| compound | space group | system | method | remark | result |
|---|---|---|---|---|---|
| reaction 5 Ni(tmeda)Cl2(g) + 13/2 [Al(N(CH3)2)3]2(g) → Ni5Al3(s) + 10 Al(N(CH3)2)2Cl(g) + 5 tmeda(g) + 19 CH3NCH2(g) + 19/2 H2(g) | - | tmeda: tetramethylethylenediamine | optB88-vdW//rev-vdW-DF2 | this method missed its lab check, putting depositions too far uphill | electronic reaction energy 29.20 eV; reaction free energy with each gas at 1 bar (200 °C) -1.13 eV; reaction free energy with each gas at 1 bar (300 °C) -6.56 eV; reaction free energy with each gas at 1 bar (400 °C) -11.99 eV |
| the gas-phase dissociative ionization e⁻ + InMe(SMe) → InMe + SMe⁺ (rearranged) + 2 e⁻ | - | - | CCSD(T)//ωB97X-D3(BJ) | not checked against measurements | thermochemical threshold energy at 0 K 9.39 eV |
| hydrolytic Si–N scission by the acid H₃O⁺(aq) in a SiF₃-NHSiH₃ cluster representing silicon nitride | - | associative alternative to the lowest reaction path identified, at 1 M etchant with 2 more explicit waters | PBE0-D3(BJ)/SMD//B3LYP-D4 | this method missed its lab check; ωB97M-V's Si-N barriers are far below those from measured etch rates | Gibbs energy barrier at 25 °C (largest rise from the reactants or any minimum reached first) 53.1 kJ/mol |
| sphalerite-type GaN with Zn and Ge occupying 12.5% and 12.5% of the cation sublattice, respectively | - | zero pressure, one Ga₃₆Zn₆Ge₆N₄₈ SQS | r2SCAN+rVV10 | - | volume per cation site 22.66 Å³ |
| zinc-blende InAs | F4̄3m, cubic | La substitutional on In (La_In), zero net charge | r2SCAN | the host's gap nearly or wholly closes in this functional | on-site force constant of La (in any direction) 8.0 eV/Å² |
| (100)-oriented freestanding β-Ga₂O₃ (C2/m) film 6 cation layers thick | - | indexed on a 12.2 × 3.0 × 5.8 Å cell, 2×1 cell, bare, doped with 1 Sn for Ga and 1 N for O per 35 Å² cell, dopants in the middle layers | r2SCAN+rVV10 | not checked against measurements; the k-mesh can miss a band edge | ionisation energy (face with the higher vacuum level) 7.14 eV; ionisation energy (face with the lower vacuum level) 6.97 eV; electron affinity (face with the higher vacuum level) 4.58 eV; electron affinity (face with the lower vacuum level) 4.41 eV; calculated band gap (counting any surface states) 2.56 eV |
| bare Pt(111) slab | - | surface Pt atom (bonded to 9 Pt, and to C and 2 Co of the adsorbate; 0.2 Å above the adsorbate-free surface's top heavy atom) beside the adsorbed product of the step CCTBA → CO* + C11H10Co2O5* (CCTBA dissociates at its Co-C bond), θ = 0.94 nm⁻² | PBEsol ΔSCF on r2SCAN+rVV10 geometries | its lab check passed, but had no case like this; the program warned about the relaxation's electronic state; the product may have lower forms | core-level Pt 4f7/2 binding energy (from the Fermi level, calibrated to one measured line) 71.58 eV; core-level Pt 4f7/2 binding-energy shift (relative to the substrate's own line) 0.51 eV |
| SiH₃N(CH₃)₂* → SiH₂N(CH₃)₂* + H* on tetragonal WSi₂(112), Si-terminated, 4.8 CH₃ nm⁻² precoverage | - | 1.24 nm² of surface per periodic cell | harmonic transition-state theory on r2SCAN+rVV10//rev-vdW-DF2 | the same calculation in rev-vdW-DF2 missed its lab check on clean surfaces' barriers; the surface itself rearranges; may be too fast, as any rise to the separated fragments isn't counted | log10 of the forward rate constant in s⁻¹ (200 °C) -3.0; log10 of the forward rate constant in s⁻¹ (300 °C) -0.6; log10 of the forward rate constant in s⁻¹ (400 °C) 1.1; log10 of the reaction probability per collision from the gas (300 °C, if the layer doesn't block it) -14.5 |
| reaction Sc(MeCp)3(g) + Si2Cl6(g) → ScSi(s) + 1/2 MeCpH(g) + 5/2 cyclo[C(CH2)CHCHCHCH](g) + SiCl4(g) + 2 HCl(g) | - | MeCpH: 1-methylcyclopentadiene | rev-vdW-DF2 | this method missed its lab check, putting depositions too far uphill | electronic reaction energy 6.29 eV; reaction free energy with each gas at 1 bar (200 °C) 3.08 eV; reaction free energy with each gas at 1 bar (300 °C) 2.51 eV; reaction free energy with each gas at 1 bar (400 °C) 1.93 eV |
| GaF₃(011̄2) slab at its fivefold-coordinated site | - | ligand transfer F* + BBr3 → Br* + BFBr2, which hands Br to a top Ga atom (originally bonded to 5 F), simulation cell with a 2.01 nm² cross-section parallel to the surface | HSE06-D3(BJ)//r2SCAN+rVV10 | not checked against measurements | energy of the most strongly bound state found (relative to the separated reactants) -2.33 eV; reaction energy (from the most strongly bound state found to the separated products) 1.27 eV |
| Ni₂Al₃ | P3̄m1, trigonal | free-standing (101̄0) nanofilm (thickness 0.42 nm), conduction along [12̄10] at 300 K, decomposed by atomic-sphere projection, 4 layers of atoms, each face ending in aluminum | r2SCAN | very sensitive to the Fermi level | share of the ballistic conductance (layer 1 from the top, Al) 12.0 %; share of the ballistic conductance (layer 2 from the top, Al/Ni) 38.0 % |
| HfZrO4 | Pc | Ta on Hf's site next to interstitial H, net spin 0 μB at charge 0 and 1 μB at charge -1, in a metastable form at charge -1 | DD-r2SCAN | such values missed their lab check | relaxation energy (charge 0, from the geometry of charge -1) 0.93 eV; Huang Rhys factor (charge 0, from the geometry of charge -1) 16; effective phonon energy (charge 0, along the 0/-1 configuration coordinate) 49 meV; relaxation energy (charge -1, from the geometry of charge 0) 0.89 eV; Huang Rhys factor (charge -1, from the geometry of charge 0) 16; effective phonon energy (charge -1, along the 0/-1 configuration coordinate) 48 meV |
| a free-standing (101) film of 5 cation layers cut from tetragonal (P42/nmc) HfO2 | - | indexed on a 3.6 × 3.6 × 5.2 Å cell, with 4 × (O added as a peroxide) on each face per 45 Å² cell | r2SCAN+rVV10 | the same calculation in HSE06 missed its lab check; it may have no barrier to the lower form; only metastable; the k-mesh can miss a band edge | ionisation energy (from the bulk band edge, mean of both faces) 8.21 eV |
| Mo segregant at the N-terminated Cu(111)/WC-type TaN(0001) coincidence interface | - | 1 solute per 0.66 nm², 4:3 surface unit cell match, twist angle 30°, TaN strain -0.6% and -0.6% | PBEsol | the same calculation in r2SCAN missed its lab check; an idealized interface, with no sites tried inside the TaN; the two sides sheared, so it depends on the coverage; the fracture surfaces are metastable | Rice-Wang change in the work of separation per solute atom (negative if embrittling) (solute on the TaN fracture surface) -0.75 eV |
| Ru | P6₃/mmc, hexagonal | Ti_Ru + B_i defect complex, 96-site supercell, pair separation 2.12 Å, 2 common host neighbors, B coordinated by 5 Ru | r2SCAN | - | change in the relaxation volume on pairing -0.4 Å³; largest displacement of a host atom 0.15 Å; Bader charge of Ti 1.42 e; shortest Ti-Ru distance 2.52 Å; displacement of Ti off the lattice site 0.19 Å; Bader charge of B -0.20 e |
| In-Ga-Zn oxide (amorphous, 1:2:1 metal atomic ratio) | - | O atom (bonded to 2 In and 1 Ga; 3.83 Å from the defect) at an O vacancy holding one H (charge +1; as H on metal; the missing O was bonded to 1 In and 2 Ga; nearest metals Ga at 1.9 Å, In at 2.1 Å, Ga at 2.4 Å, Zn at 2.8 Å and In at 3.6 Å) | LAK on r2SCAN geometries | such values missed their lab check; a learned potential made the glass | quadrupole coupling C_Q of ¹⁷O 4.68 MHz |
| gas-phase proton-transfer reaction WCl₄I + HI → WCl₃I₂ + HCl | - | - | transition-state theory with Eckart tunneling on PBE0-D3(BJ)//ωB97X-D3(BJ) | the same calculation in ωB97M-V missed its lab check on rates; strong spin-orbit coupling is left out | log10 of the rate constant in cm³ molecule⁻¹ s⁻¹ (100 °C, high-pressure limit) -14.8; log10 of the rate constant in cm³ molecule⁻¹ s⁻¹ (200 °C, high-pressure limit) -14.5; log10 of the rate constant in cm³ molecule⁻¹ s⁻¹ (300 °C, high-pressure limit) -14.3; log10 of the rate constant in cm³ molecule⁻¹ s⁻¹ (400 °C, high-pressure limit) -14.2 |
| gaseous SnMe3(OSiH3) | - | name: trimethyl(siloxo)tin | CCSD(T)//ωB97X-D3(BJ) | not checked against measurements; the ion is at best metastable | anion vertical detachment energy 1.69 eV |
| Ni interstitial in a-GeSe | - | q = 0, ensemble mean over amorphous models, lowest-energy site in each | r2SCAN | this method missed its lab check; a learned potential made the glass | distance from Ni to its nearest atom 2.29 Å |
| aqueous-phase H₃PO₄ attack cleaving the Ge–N linkage of the GeF₃-NHGe(OH)₃ cluster representing an oxidized germanium nitride surface | - | 3 extra explicit H2O, [etchant] = 1 M, associative pathway | PBE0-D3(BJ)/SMD//B3LYP-D4 | this method missed its lab check; in ωB97M-V/SMD it lies below a neighboring minimum, so is no barrier from that side | Gibbs energy of the third transition state relative to the separated reactants (Ge-O forms, 25 °C) -11.9 kJ/mol |
| interstitial oxygen close to the interface of m-HfO₂(001) with amorphous SiO₂ | - | within monoclinic HfO₂ at a distance of 0.1 Å from interface 1, attached to 1 O and 2 Si in charge states +2 and -2, respectively | HSE06 | one site in one model; includes a wider rearrangement of the stack; the defect moves or rebonds away from this site; not converged with the cell's size; its depth differs with its charge; this method missed its lab check | transition level above valence band of monoclinic HfO2 (+2/-1) 2.01 eV; transition level below conduction band of monoclinic HfO2 (+2/-1) 3.67 eV; transition level above valence band of amorphous SiO2 (+2/-1) 2.56 eV; transition level below conduction band of amorphous SiO2 (+2/-1) 4.92 eV |
| decomposition of Al(N(CH₃)₂)2F* to Al(N(CH₃)₂)F* and N(CH₃)₂* on the Al/Ru-terminated (110) surface of RuAl | - | - | harmonic transition-state theory on r2SCAN+rVV10//rev-vdW-DF2 | the same calculation in rev-vdW-DF2 missed its lab check on barriers; the slab's lower magnetic state isn't used | log10 of the forward rate constant in s⁻¹ (200 °C) 6.8; log10 of the forward rate constant in s⁻¹ (300 °C) 7.8; log10 of the forward rate constant in s⁻¹ (400 °C) 8.5; log10 of the backward rate constant in s⁻¹ (300 °C, per site at unit coverages) 10.6; log10 of the reaction probability per collision from the gas (300 °C) 0.0 |
| the reaction chd* → cyclo[CH2CHCHCHCHCH]* + H* on Rh(111) precovered with 9.9 F per nm² | - | 1.01 nm² cell, chd: 1,3-cyclohexadiene | harmonic transition-state theory on rev-vdW-DF2 | this method missed its lab check on clean surfaces' barriers; may be too fast, as any rise to the separated fragments isn't counted | log10 of the forward rate constant in s⁻¹ (200 °C) 12.8; log10 of the forward rate constant in s⁻¹ (300 °C) 12.9; log10 of the forward rate constant in s⁻¹ (400 °C) 12.9 |
| sapphire (Al₂O₃) | - | As substitutional on O (As_O), μ_tot(q = +1) = 0 μB, μ_tot(q = 0) = 1 μB | DD-r2SCAN | - | mass-weighted displacement ΔQ between the charge states (+1/0) 6.88 amu^½ Å; largest displacement of an atom between the charge states (+1/0) 0.69 Å |
| gaseous Rh(hfac)(C2H4)2 | - | name: bis(ethylene)(hexafluoroacetylacetonato)rhodium | G0W0@ωB97X-D3(BJ)//ωB97X-D3(BJ) | not checked against measurements | binding energy of occupied level 19 (counted from the highest, with levels of like energy grouped) 15.9 eV; binding energy of occupied level 20 (counted from the highest, with levels of like energy grouped) 16.5 eV; binding energy of occupied level 21 (counted from the highest, with levels of like energy grouped) 16.8 eV; binding energy of occupied level 22 (counted from the highest, with levels of like energy grouped) 17.0 eV; binding energy of occupied level 23 (counted from the highest, with levels of like energy grouped) 17.3 eV; binding energy of occupied level 24 (counted from the highest, with levels of like energy grouped) 18.3 eV |
| ZrSi2 | Cmcm | Ge on Si's site, the lowest of the inequivalent sites, rich limits set by the pure elements or spontaneous vacancies, ignoring other compounds | RPBE on r2SCAN geometries | not checked against measurements | solution energy (Zr-rich, Ge from bulk Ge) -0.71 eV; solution energy (Si-rich, Ge from bulk Ge) 0.12 eV |
| FeF₃(011̄2) slab at its fivefold-coordinated site | - | reaction Fe(acac)* + F* + Sn(acac)2(g) → Fe(acac)2* + SnF(acac)(g) at a top Fe atom (originally bonded to 5 F), simulation cell with a 1.33 nm² cross-section parallel to the surface | rev-vdW-DF2//r2SCAN+rVV10 | not checked against measurements; a state may be metastable; crowded by its periodic images | reaction energy of the ligand's uptake 0.27 eV |
| a-InGaZnO₄ with 6.9 surface OH sites per nm² | - | band of the antisymmetric Zn-O stretch of O bonded to Al and two Zn (mixed with the skeletal bend at Al bonded to two Cl and two O; one mode per cell) at the reacting site before the step O-H* + O-AlCl2* → (O)2AlCl* + HCl (earlier: AlCl3 monomer binds at O-H and loses Cl as HCl), cell covering 1.2 square nanometres | rev-vdW-DF2 | such values missed their lab check in r2SCAN+rVV10; one small patch, and a learned potential made the glass; other bonds also changed, which the equation doesn't show | harmonic wavenumber 457 cm-1 |
| In-Ga-Zn oxide (amorphous, 2:3:1 metal atomic ratio) | - | O atom (bonded to 1 In and 2 Ga; 2.79 Å from the defect) at interstitial H (charge -1; as H on metal; nearest metals In at 1.9 Å, In at 1.9 Å, In at 2.8 Å, Ga at 3.0 Å and Ga at 3.1 Å) | HSE06 on r2SCAN geometries | such values missed their lab check; a learned potential made the glass; usually not the lowest form at this charge; includes a lasting rearrangement of the glass | quadrupole coupling C_Q of ¹⁷O 5.75 MHz |
| HfCp(NMe2)3 adsorbed on bare GaAs(110) | - | molecularly adsorbed at 0.74 per nm² | r2SCAN+rVV10 | this method missed its lab check | adsorption energy (negative if bound) -1.41 eV |
| Mo₃Al | Pm3̄n, cubic | structure type Cr₃Si, tensile axis ∥ [110], other σ_ij = 0 | r2SCAN | - | shortest Mo-Al distance (among the unstrained crystal's neighbours, at the highest stress) 2.7 Å; longest Mo-Al distance (among the unstrained crystal's neighbours, at the highest stress) 3.23 Å; shortest Mo-Mo distance (among the unstrained crystal's neighbours, at the highest stress) 2.39 Å; longest Mo-Mo distance (among the unstrained crystal's neighbours, at the highest stress) 2.85 Å |
| wurtzite GaN | P6₃mc, hexagonal | vacancy-S pair (Vac_Ga–S_N), charge +1, spin 3/2, about C3v symmetry, nucleus: S with 3 Ga at 2.29 Å, part of the defect, 3.04 Å from the atom with the most spin | PBEsol on HSE06 geometries | the ground state is unsure; the isotropic part lacks core polarization | isotropic ³³S hyperfine coupling a 25.3 MHz; axial ³³S hyperfine coupling b (A∥ = a + 2b) 2.85 MHz |